Calculated properties

HSE06 ΔSCF on r2SCAN+rVV10 geometries gives a Si atom (in C3H9Si; bonded to 3 C, and to O of the surface) of reacted SiHMe3 (split into C3H10OSi (with OH from the slab, with no bond to the surface) and H (on Si)) on Si₀.₅Ge₀.₅(100) with every Si–Ge dimer saturated by OH (on Si) and H (on Ge), adjacent dimers in a row oppositely oriented (adsorbed at an areal density of 0.82/nm²) (remark: not checked against measurements; one random arrangement of the alloy; other products may be lower) a core-level Si 2p3/2 binding-energy shift (relative to Si bonded to H and 3 C in gaseous SiHMe3) of -0.79 eV.
HSE06 ΔSCF on r2SCAN+rVV10 geometries gives a Si atom (in SiH4, which has no bond to the surface; bonded to 4 H) of reacted Si2H6 (split into H3OSi (with OH from the slab, on Ge) and H4Si (with no bond to the surface)) on Ge(100)-(2×1):H,OH with one of each on every dimer and all OH along the same edge of the row (adsorbed at an areal density of 0.78/nm²) (remark: not checked against measurements; other products may be lower) a Si 2p3/2 XPS chemical shift referenced to the Si atom bonded to Si and 3 H in the free Si₂H₆ molecule of -1.17 eV.
r2SCAN ΔSCF on r2SCAN+rVV10 geometries gives a Si atom (in C6H16NSi; bonded to 2 H and N, and to O of the surface) of reacted SiH3(NiPr2) (split into C6H16NSi (on Hf and O) and H (on Hf)) on clean monoclinic HfO₂(001) slab (adsorbed at an areal density of 0.95/nm²) (remark: not checked against measurements; the surface is metastable, as it has a lower form; other products may be lower) a Si 2p3/2 binding energy shift relative to Si bonded to 3 H and N in gas-phase SiH₃(NiPr₂) of 0.76 eV, an initial-state component of the Si 2p3/2 core-level binding energy shift, referenced to Si bonded to 3 H and N in isolated gas-phase SiH₃(NiPr₂) of 2.06 eV and a ΔEFS for Si 2p3/2 relative to Si bonded to 3 H and N in gaseous SiH₃(NiPr₂) of -1.30 eV.
PBEsol ΔSCF on r2SCAN+rVV10 geometries gives a Si atom (in Cl3Si; bonded to 3 Cl) of the adsorbed product of the step SiCl3* → SiCl2* + Cl* (earlier: Si2Cl6 dissociates at its bond to SiCl3; SiCl3 = trichlorosilyl) on bare, unpassivated (0001) surface of the α polymorph of Al₂O₃ (adsorbed at an areal density of 0.73/nm²) (remark: not checked against measurements; the product may have lower forms) a Si 2p3/2 XPS chemical shift referenced to the Si atom bonded to Si and 3 Cl in the free Si₂Cl₆ molecule of -1.90 eV.
PBEsol ΔSCF on r2SCAN+rVV10 geometries gives a Si atom (in ClH2Si; bonded to 2 H and Cl, and to N of the surface) of the adsorbed product of the step N-H* + SiH2Cl2 → N-SiH2Cl* + HCl on Si(100)-(2×1):H,NH₂ with one of each on every dimer and all NH₂ along the same edge of the row (adsorbed at an areal density of 0.85/nm²) (remark: not checked against measurements; the product may have lower forms) a Si 2p3/2 core-level shift relative to Si bonded to 2 H and 2 Cl in gas-phase SiH₂Cl₂ of -2.91 eV.
HSE06 ΔSCF on r2SCAN+rVV10 geometries predicts that a Si atom (in H8NSi3; bonded to 4 H and N) of reacted trisilylamine (split into H8NSi3 (on O and Zn) and H (on Zn)) on hydroxylated wurtzite ZnO(0001), with 5.6 bridging OH per nm² (coverage 0.92 per nm²) (remark: not checked against measurements; the slab has an unscreened polarization field; other products may be lower) has a Si 2p3/2 binding energy shift relative to Si bonded to 3 H and N in gas-phase SiH₃(NSi₂H₆) of -3.04 eV.
all-electron r2SCAN ΔSCF on r2SCAN+rVV10 geometries gives a Si atom (bonded to 2 H and 2 Cl) of gaseous dichlorosilane (SiH2Cl2) (in the isolated-molecule limit) a Si 2p3/2 CLS relative to Si coordinated to 4 H in an isolated SiH₄ molecule of 1.62 eV.
PBEsol ΔSCF on r2SCAN+rVV10 geometries gives a Si atom (in Cl4Si2; bonded to 2 Cl and Si, and to N of the surface; one of 2 alike) of reacted Si2Cl6 (split into Cl4Si2 (on Al and N) and 2 × Cl (on Al)) on bare AlN(10-10) (coverage 1.08 per nm²) (remark: not checked against measurements; other products may be lower) a Si 2p3/2 XPS chemical shift referenced to the Si atom bonded to Si and 3 Cl in the free Si₂Cl₆ molecule of -1.63 eV.
r2SCAN ΔSCF on r2SCAN+rVV10 geometries gives a Si atom (bonded to 2 H and 2 N, and to N of the surface) of intact adsorbed SiH2(NHtBu)2 on bare β-Si3N4(0001) (coverage 0.67 per nm²) (remark: not checked against measurements; the surface is metastable, as it has a lower form; partly dissociated, with a bond stretched by over 18%; at best metastable, as a reacted form is lower) a core-level Si 2p3/2 binding-energy shift (relative to Si bonded to 2 H and 2 N in gaseous SiH2(NHtBu)2) of 0.42 eV, an initial-state part of the Si 2p3/2 shift (relative to Si bonded to 2 H and 2 N in gaseous SiH2(NHtBu)2) of 1.81 eV and a final-state (screening) part of the Si 2p3/2 shift (relative to Si bonded to 2 H and 2 N in gaseous SiH2(NHtBu)2) of -1.39 eV.
HSE06 ΔSCF on r2SCAN+rVV10 geometries predicts that a Si atom (bonded to 3 O and C) of intact adsorbed SiPh(OMe)3 on dehydrated a-SiO₂ (strained, exposed Si sites, 1.4 free OH nm⁻²) (adsorbed at an areal density of 0.69/nm²) (remark: not checked against measurements; one small patch, and a learned potential made the glass; the surface is metastable, as it has a lower form; at best metastable, as a reacted form is lower) has a shift of the Si 2p3/2 binding energy relative to Si bonded to 3 O and C in gaseous SiPh(OMe)3 of 1.49 eV.
RPBE ΔSCF on r2SCAN+rVV10 geometries predicts that a Si atom (in Cl5Si2; bonded to 2 Cl and Si, and to O of the surface) of the adsorbed product of the step O-H* + Si2Cl6 → O-Si(SiCl3)Cl2* + HCl (SiCl3 = trichlorosilyl) on O-terminated TiN(111) (1 ML of O on the sites of the next N layer, with H on one third of the O atoms) (adsorbed at an areal density of 1.08/nm²) (remark: not checked against measurements; an idealized termination; the product may have lower forms) has a Si 2p3/2 binding energy shift with respect to Si bound to 3 Cl and another Si in gaseous Si₂Cl₆ (adsorbate-free surface's work function added) of -2.81 eV.
PBEsol ΔSCF on r2SCAN+rVV10 geometries gives a Si atom (in a molecule with no bond to the surface; bonded to O and 3 C) of intact adsorbed SiMe3(OMe) on O(2×2)/Ru(0001) surface with hcp-site O at 1/4 ML coverage (adsorbed at an areal density of 0.99/nm²) (remark: not checked against measurements; the hole is probably overscreened in this small cell) a core-level Si 2p3/2 binding-energy shift (relative to Si bonded to O and 3 C in gaseous SiMe3(OMe), after adding the adsorbate-free surface's work function) of -0.12 eV.